Calculations on di-sec-butylamine adsorbed on bare Cu(111) (coverage 0.67 per nm², intact) with rev-vdW-DF2 yield a shortest adsorbate–surface N–Cu distance of 2.23 angstrom.